First-principles data

HSE run on wurtzite CdS (space group P63mc), P on S's site finished: zero phonon line (electron capture at charge 0) = 1.40 eV, relaxation energy (electron capture at charge 0) = 0.42 eV, mean phonon energy (electron capture at charge 0) = 26 meV, lower bound on the Huang Rhys factor (electron capture at charge 0) = 16.3, classical barrier to nonradiative capture (electron capture at charge 0) = 0.57 eV, emission peak if radiative (electron capture at charge 0) = 0.98 eV
r²SCAN+rVV10 with HSE06 band edges run on orthorhombic perovskite BaZrS3, K dopant on a Ba site (K_Ba) (remark: further charges may be stable) finished: transition level above valence band (+1/-1) = 0.40 eV, transition level below conduction band (+1/-1) = 1.41 eV
DD-RSH-CAM run on Cu1 Er1 S2 (space group Pnma), S vacancy (V_S), direct coordinates 0.3 0.25 0.26, Wyckoff symbol 4c (remark: further charges may be stable; 4f levels left out) finished: transition level above valence band (+2/0) = 1.61 eV, transition level below conduction band (+2/0) = 1.45 eV
r²SCAN run on YAB (YAl3(BO3)4), (11-23) surface, top layer 2 O (out of 3 O), then B, Al (out of Al2BO), a half layer of O, a half layer of O, Al, a half layer of B, O (out of YO), a half layer of O and 3 O, from the bulk band edges finished: ionization potential = 7.72 eV
r²SCAN with HSE06 band edges run on clinoenstatite-type MgGeO3, N dopant on an O site (N_O), 8f site at (0.14, 0.43, 0.6), most favorable growth conditions for the defect finished: formation energy with Fermi level at valence band top (charge +3) = 2.01 eV, formation energy with Fermi level at valence band top (charge +2) = 1.70 eV, formation energy with Fermi level at valence band top (charge +1) = 1.65 eV, formation energy with Fermi level at valence band top (charge 0) = 2.57 eV, formation energy with Fermi level at valence band top (charge -1) = 4.80 eV
HSE run on hexagonal La2O3 (space group P-3m1), interstitial H next to interstitial H (remark: shallow levels aren't counted) finished: highest stable charge = 2 e, lowest stable charge = -2 e
r²SCAN+rVV10 run on BiSiTe3 (space group P-31m), (11-26) surface, ending in Te (out of BiSiTe3) over Si0.5Te1.5 (out of BiSiTe3), BiSi0.5Te1.5 (out of BiSiTe3), BiSiTe2 (out of BiSiTe3) and BiSiTe3, from the bulk band edges finished: ionization potential = 5.02 eV
HSE run on kermesite (Sb2OS2) (space group P-1), (10-1) surface, ending in S over S and 2 Sb, from the bulk band edges finished: electron affinity = 3.68 eV
r²SCAN with HSE06 band edges run on Al3 As2 Cu1 Se2 (space group P-4m2), Mg dopant on an Al site (Mg_Al), Wyck. 2f, x/a = 0.5, y/b = 0.5, z/c = 0.25 finished: transition level above valence band (0/-1) = 0.14 eV, transition level below conduction band (0/-1) = 1.89 eV
r²SCAN+rVV10 with HSE06 band edges run on In1 Se3 (space group P1), P dopant on a Se site (P_Se), 1a site, fractional coordinates 0.98, 0.73, 0.35, growth limit where the defect forms most readily (remark: further charges may be stable) finished: formation energy with Fermi level in mid gap = 0.62 eV
r²SCAN run on Bi1 Ti1 Zr1 (001) (space group I4/mmm), top layer Zr, then Bi finished: work function = 3.18 eV
r²SCAN run on polydymite (Ni3S4) finished: nearest neighbours (Ni–S) = 2.17 Å